First-principles data

* SiSn (Sn fraction 0.0625)/SiGe (Ge fraction 0.625) heterojunction on a (001) Si0.5Ge0.5 substrate: HSE06 + SOC electron barrier from the first layer into the second 0.405 eV, hole barrier from the first layer into the second -0.328 eV, calculated first layer's gap 0.859 eV, calculated second layer's gap 0.936 eV
* InAlAs (In fraction 0.625)/InGaP (In fraction 0.875) heterojunction on a (001) InP substrate: HSE06 + SOC electron barrier from the first layer into the second -0.039 eV, hole barrier from the first layer into the second 0.236 eV, calculated first layer's gap 1.149 eV, calculated second layer's gap 1.345 eV
* In0.125Al0.875As/Ge on In0.125Al0.875As(110): HSE06 + SOC (remark: this method failed a lab check: barrier for electrons) electron barrier from the first layer into the second -0.295 eV
* Ge/AlAsP (P fraction 0.5) heterojunction on a (110) Ge substrate: HSE06 + SOC (remark: this method failed a lab check: barrier for electrons) electron barrier from the first layer into the second -0.146 eV
* YLuO3/PbSnO3 heterojunction on a (001) LaLuO3 substrate: a dielectric-dependent hybrid + SOC (remark: this method failed a lab check: barrier for electrons) electron barrier from the first layer into the second -3.057 eV
* β-(Al0.25Ga0.75)2O3/β-Al0.75In0.25GaO3 heterojunction on a (−201) β-(Al0.25Ga0.75)2O3 substrate: a dielectric-dependent hybrid + SOC electron barrier from the first layer into the second 0.157 eV, calculated first layer's gap 5.554 eV, calculated second layer's gap 5.602 eV
* AlAsSb (Sb fraction 0.5625)/GaAsSb (Sb fraction 0.5625) heterojunction on a (001) InP substrate: HSE06 + SOC electron barrier from the first layer into the second -0.333 eV, hole barrier from the first layer into the second -0.454 eV, calculated first layer's gap 1.480 eV, calculated second layer's gap 0.693 eV
* ZnMgTe (Zn fraction 0.3125)/CdSTe (Te fraction 0.75) heterojunction on a (001) CdTe substrate: HSE06 + SOC electron barrier from the first layer into the second -0.988 eV, hole barrier from the first layer into the second -0.338 eV, calculated first layer's gap 2.386 eV, calculated second layer's gap 1.060 eV
* ZnTe/GaSb heterojunction on a (110) GaSb substrate: HSE06 + SOC (remark: this method failed a lab check: barrier for electrons) electron barrier from the first layer into the second -0.578 eV [measured: the interface of GaSb with ZnTe: conduction band offset = 1.25 eV (in size, crystalline ZnTe on GaSb(110), photoemission)]
* In0.4375Al0.5625As0.75Sb0.25/In0.3125Al0.3125Ga0.375As on InP(001): HSE06 + SOC electron barrier from the first layer into the second -0.263 eV, hole barrier from the first layer into the second 0.123 eV, calculated first layer's gap 1.247 eV, calculated second layer's gap 1.107 eV
* In0.5625Ga0.4375As/In0.9375Ga0.0625P on InP(001): HSE06 + SOC electron barrier from the first layer into the second 0.330 eV, hole barrier from the first layer into the second 0.434 eV, calculated first layer's gap 0.601 eV, calculated second layer's gap 1.365 eV
* La0.5Y0.5Ga0.5In0.5O3/YScO3 on YScO3(001): a dielectric-dependent hybrid + SOC (remark: this method failed a lab check: barrier for electrons) electron barrier from the first layer into the second 1.314 eV
* AlGaP (Al fraction 0.6875)/In0.0625Al0.875Ga0.0625As heterojunction on a (001) GaAs substrate: HSE06 + SOC electron barrier from the first layer into the second 0.337 eV, hole barrier from the first layer into the second -0.259 eV, calculated first layer's gap 1.838 eV, calculated second layer's gap 1.917 eV
* InGaP (In fraction 0.3125)/GaAsSb (Sb fraction 0.1875) heterojunction on a (001) GaAs substrate: HSE06 + SOC electron barrier from the first layer into the second -0.271 eV, hole barrier from the first layer into the second -0.700 eV, calculated first layer's gap 1.960 eV, calculated second layer's gap 0.989 eV
* InAlP (In fraction 0.125)/AlAs heterojunction on a (110) GaAs substrate: HSE06 + SOC electron barrier from the first layer into the second 0.177 eV, hole barrier from the first layer into the second -0.298 eV, calculated first layer's gap 2.090 eV, calculated second layer's gap 1.969 eV
* Zn0.875Cd0.125Te/CdS0.5625Se0.4375 on ZnTe(110): HSE06 + SOC electron barrier from the first layer into the second -1.297 eV, hole barrier from the first layer into the second 1.037 eV, calculated first layer's gap 1.850 eV, calculated second layer's gap 1.590 eV
* AlGaAs (Al fraction 0.5)/AlGaAs (Al fraction 0.9375) heterojunction on a (001) GaAs substrate: HSE06 + SOC electron barrier from the first layer into the second -0.242 eV, hole barrier from the first layer into the second 0.254 eV, calculated first layer's gap 1.956 eV, calculated second layer's gap 1.968 eV
* In0.125Al0.25Ga0.625As/GaAsSb (Sb fraction 0.1875) heterojunction on a (001) GaAs substrate: HSE06 + SOC electron barrier from the first layer into the second -0.102 eV, hole barrier from the first layer into the second -0.388 eV, calculated first layer's gap 1.479 eV, calculated second layer's gap 0.989 eV
* InAs/In0.875Al0.125As0.5625P0.4375 heterojunction on a (001) InAs substrate: HSE06 + SOC electron barrier from the first layer into the second 0.359 eV, hole barrier from the first layer into the second 0.120 eV, calculated first layer's gap 0.300 eV, calculated second layer's gap 0.779 eV
* La0.5Y0.5Al0.25In0.75O3/BaSn0.25Ti0.75O3 on La0.5Y0.5Al0.25In0.75O3(001): a dielectric-dependent hybrid + SOC (remark: this method failed a lab check: barrier for electrons) electron barrier from the first layer into the second -1.879 eV
* GaPSb (Sb fraction 0.3125)/Ge heterojunction on a (110) Ge substrate: HSE06 + SOC (remark: this method failed a lab check: barrier for electrons) electron barrier from the first layer into the second -0.343 eV
* AlGaSb (Al fraction 0.5625)/Zn0.1875Cd0.8125Se0.75Te0.25 heterojunction on a (110) GaSb substrate: HSE06 + SOC (remark: this method failed a lab check: barrier for electrons) electron barrier from the first layer into the second -0.947 eV
* Ba0.5Sr0.5HfO3/SrSnO3 heterojunction on a (001) Ba0.5Sr0.5HfO3 substrate: a dielectric-dependent hybrid + SOC (remark: this method failed a lab check: barrier for electrons) electron barrier from the first layer into the second -2.214 eV
* ZnSSe (Se fraction 0.9375)/ZnCdS (Zn fraction 0.375) heterojunction on a (001) GaAs substrate: HSE06 + SOC electron barrier from the first layer into the second -0.518 eV, hole barrier from the first layer into the second 0.608 eV, calculated first layer's gap 2.340 eV, calculated second layer's gap 2.430 eV